First-principles data

low-density non-crystalline InGaZnO<sub>4</sub> (mass density 4.75 g/cm³), O atom (bonded to 4 In; 3.87 Å from the defect) at interstitial H (charge +1; as a hydroxyl; nearest metals In at 2.6 Å, In at 2.6 Å, In at 3.0 Å, Ga at 3.0 Å and Zn at 3.3 Å) by r²SCAN (remark: not checked against measurements; a learned potential made the glass; without the cell's charged background, about 0.2 eV higher per unit of positive charge; with the core hole its sign may differ) -> O 1s BE shift (initial state only) vs. mean O BE of the defect-free film 0.22 eV, O 1s binding energy shift in the initial-state approximation, relative to the same atom without the defect 0.03 eV